crystal & space group & theory & density [g/cm³] & energy above competing phases [meV/atom] & cohesive energy [eV/atom] \\
\hline
Na3PbSb3Te7 & R3 & r²SCAN+rVV10 & 5.77 & 5 & 2.84 \\